Task: estimate the PBEsol ΔSCF on r²SCAN+rVV10 geometries result for a Cl atom (in AlCl2; bonded to Al) of the adsorbed product of the step AlCl3 → AlCl2* + Cl* on bare (111)-oriented aluminum surface (θ = 0.91 nm⁻²) (remark: its lab check passed, but had no case like this; the product may have lower forms).
Answer: Cl 2p3/2 BE (vs. EF, one-point calibration to experiment) 198.87 eV